Simulation summary

1. O₂ molecule at an interstitial site in amorphous InGaZnO with an In:Ga:Zn ratio of 5:1:6, at a site next to a void, relaxing in charge state 0 to triplet O₂ with one O not bonded to any metal and the other bonded to In at 2.60 Å, Fermi level at the CBM, relative to O₂ gas: HSE06 (remark: a learned potential made the glass; not checked against measurements, and a related check on crystals missed; without dispersion; one site in one model) formation energy (charge 0) 1.30 eV, formation energy (charge -1) 0.64 eV, formation energy (charge -2) 0.45 eV
2. adsorbed CH on Rh(111) with preadsorbed O at 7.9 atoms/nm², 1.01 nm² of surface per periodic cell: optB88-vdW//rev-vdW-DF2 (remark: the same calculation in rev-vdW-DF2 missed its lab check on clean surfaces; the layer rearranges into a higher form than its reference, and a lower one may exist; the search may have missed a lower arrangement of the layer) formation energy (against CH4(g) and H2(g)) 1.51 eV, change in adsorption energy from the clean surface (positive if weaker) 0.86 eV
3. SiH₂Br on the Mo/Si-terminated (110) surface of tetragonal MoSi₂: rev-vdW-DF2 (remark: this method missed its lab check; some starts fell apart, so it may be short-lived) formation energy (against SiH4(g), HBr(g) and H2(g)) -2.18 eV
4. O₂ molecule at an interstitial site in amorphous InGaZnO with an In:Ga:Zn ratio of 10:1:1, located by a void, where at net charge 0 it sits as triplet molecular O₂, one end forming a 2.32 Å Zn–O bond and the other O free of metal bonds, electron chemical potential at the CBM, referred to gaseous O₂: HSE06 (remark: a learned potential made the glass; not checked against measurements, and a related check on crystals missed; without dispersion; one site in one model) formation energy (charge 0) 0.62 eV, formation energy (charge -1) 0.31 eV, formation energy (charge -2) 0.37 eV